Simulation summary

HSE06 predicts that KTlTa2Te2O12 in No. 44 has a volume of 15.0 Å³ per atom. r2SCAN gives EuAg23MgRh7F48 in P1 a volume of 13.7 Å³ per atom. PBEsol gives La2SnSb2Se3 in No. 129 a volume of 27.0 Å³ per atom. r2SCAN+rVV10 gives cesium magnesium hydride (CsMg5H11) in No. 4 a volume of 12.2 Å³ per atom. r2SCAN predicts that cobalt manganese molybdenum nitride (CoMn3MoN5) in No. 62 has a volume of 9.2 Å³ per atom. r2SCAN predicts that terbium tungsten nitride (TbWN3) in No. 45 has a volume of 13.5 Å³ per atom. r2SCAN predicts that Ni4In2RhRuO12 in R3 has a volume of 10.5 Å³ per atom. r2SCAN predicts that calcium scandium germanide (Ca2Sc3Ge3) in No. 193 has a volume of 22.9 Å³ per atom. r2SCAN gives LiCuP2N4 in No. 20 a volume of 9.7 Å³ per atom. r2SCAN+rVV10 predicts that Rb4Sr2ZrNbO7N in No. 7 has a volume of 17.0 Å³ per atom. r2SCAN gives Nb3Ir5 in Amm2 a volume of 15.4 Å³ per atom. r2SCAN predicts that GaAlO3 in R3c has a volume of 9.0 Å³ per atom.